Computed values

We ran rev-vdW-DF2 on RhCl(PF3)2* + H* → Rh(PF3)2* + HCl* on Rh(111) (5.1 H/nm² precoverage) (1.57 nm² cell) (remark: the barrier may be too low, as DFT didn't follow the whole path; DFT didn't follow the whole path) and found that its breaking Rh-Cl bond distance at the TS is 5.62 Å, its r(Cl···H) of the newly forming bond in the transition structure is 1.33 Å, its magnitude of the imaginary frequency at the transition state in the rigid-slab approximation is 23 cm^-1, its Q_ads^TS (Bader, net) is -0.05 e and its change in forward activation energy on including zero-point energy is -0.01 eV.